Simulation summary

r²SCAN predicts that ordered YMg0.5Zn1.5 in P-3m1, #164 has an E_form of -0.35 eV atom⁻¹.
r²SCAN predicts that Zr2Rh5Si in Pbam, #55 has an E_form of -0.97 eV atom⁻¹.
r²SCAN predicts that BaAu3GaAl in Cmcm has an E_form of -0.54 eV atom⁻¹.
r²SCAN gives Ta4Nb4Ru in I4/mmm, #139 an E_form of -0.17 eV atom⁻¹.